Formula, Case, Method, Remark, Result
"SiOCH model surface of methylated a-SiO2 (2.8 Si-CH3/nm², 1.4 OH/nm²)", "reaction C4H10O3P* + H2O → BuPO3H2 + OH* at a full inhibitor layer of butylphosphonic acid (bound by BuPO3H2 + OH* → PC4H10O3* + H2O; 0.7 per nm²), surface cell area 1.45 nm²", HSE06-D3(BJ)//r²SCAN+rVV10, r2SCAN+rVV10 missed its lab check on layers' densities and losses; one patch of a glass that a learned potential made; the slab may have a lower form, ΔE_rxn (separated reactants → separated products) 0.67 eV
reaction Al(CH3)(Cp)* → Al(Cp)* + CH3* on Al-terminated Al3Ta(110), -, optB88-vdW//rev-vdW-DF2, this method puts whole depositions too far uphill, ΔrE for separately adsorbed species 0.17 eV
reaction MoCp(CO)2(NO)* + O* → Mo(cyclo[CCHCHCHCH])(CO)2(NO)* + OH* on Mo(110), -, optB88-vdW//rev-vdW-DF2, this method puts whole depositions too far uphill; a ligand is bound by another atom than usual, ΔrE for separately adsorbed species 1.01 eV
AlCl* → Al* + Cl* on Ru(0001), -, r²SCAN+rVV10//rev-vdW-DF2, this method puts whole depositions too far uphill, ΔrE for separately adsorbed species 0.08 eV
a-Si3N4 slab terminated by NH2 (4.3 nm⁻²) and NH (4.3 nm⁻²), "reaction Ru(chd)(CO)3 → Ru(chd)(CO)2* + CO (Ru(chd)(CO)3 = tricarbonyl(1,3-cyclohexadiene)ruthenium) at a full inhibitor layer of butanal (bound by butanal → C4H8O*; 0.9 per nm²), surface cell area 1.16 nm²", HSE06-D3(BJ)//r²SCAN+rVV10, not checked against measurements; its edge-sharing tetrahedra may be unusually reactive; one patch of a glass that a learned potential made; the slab has a lower form, "ΔE, separated reactants → adsorbed products 0.05 eV; ΔE_rxn (separated reactants → separated products) 0.30 eV"
TiN(100) (clean surface), "reaction Ru(dmbd)(CO)3 → Ru(dmbd)(CO)2* + CO* (Ru(dmbd)(CO)3 = tricarbonyl(2,3-dimethylbutadiene)ruthenium) at a full inhibitor layer of trimethoxy(propyl)silane (bound by Si(nPr)(OMe)3 → SiC5H13O2* + CH3O*; 1.7 per nm²), surface cell area 1.78 nm²", optB88-vdW//r²SCAN+rVV10, not checked against measurements, "ΔE, separated reactants → adsorbed products 0.03 eV"
CH2CHCH* → CH2CHC* + H* on Ir(111), -, optB88-vdW//rev-vdW-DF2, not checked against measurements, ΔrE for separately adsorbed species -0.16 eV
"hydroxylated monoclinic ZrO2(-111), with 4.5 bridging OH per nm², carrying the product of O-H* + RuCp2 → O-Ru(C5H5)* + CpH", "reaction Ru(C5H5)* + H2 → RuH(C5H5)* + H* (with that H on an atom that held the fragment), surface cell area 1.33 nm²", rev-vdW-DF2//r²SCAN+rVV10, not checked against measurements; the precursor's own reaction is doubtful, "ΔE, separated reactants → adsorbed products -0.45 eV"